crystal, symmetry, method, result, measured
MoF3, R-3c, r²SCANh, formation energy per atom -2.70 eV atom⁻¹, -
GeTe, P63/mmc, r²SCAN+D4, crystal density 6.18 g/cm³; N(E_F) 0.13 per eV per atom, GeTe (R3m): density 6.2 g/cm³ (approximate)